Calculated properties

formula, symmetry, system, functional, result
K2NaTiOF5, "I4mm, no. 107", "(100) slab, 8.8 Å film", HSE06, E_vac − E_VBM 8.09 eV
Nb4C2SiGe, P-6m2, -, r²SCAN, density of states N(E) averaged over approximately E_F ± 0.2 eV 0.341 states/eV per atom